Compound, Case, Method, Remark, Shortest Ru–Ru bond length [angstrom], max. Ru-Ru bond distance [angstrom], Ru(surface)-N(adsorbate) bond distance [angstrom]
"Ru(0001), with a quarter layer of O in hcp hollows (2×2)", "surface Ru atom (bonded to 9 Ru, and to N of the adsorbate; 1.1 Å below the adsorbate-free surface's top heavy atom) beside intact adsorbed SiH3(NMe2), coverage 0.99 per nm²", r²SCAN+rVV10, "at best metastable, as a reacted form is lower", 2.63, 2.72, 2.40